When monoclinic ordered Hf<sub>0.5</sub>Zr<sub>0.5</sub>O<sub>2</sub> [P2<sub>1</sub>/c] is calculated with LAK (remark: doubtful: it includes the strain energy of another functional's geometry), the energy relative to the Pc structure is 26.85 meV/atom.
We ran DFT (PBE) on VNbO4 [Cmmm] (remark: doubtful: it includes the strain energy of another functional's geometry) and found that its energy relative to the Pc structure is 20.66 meV/atom.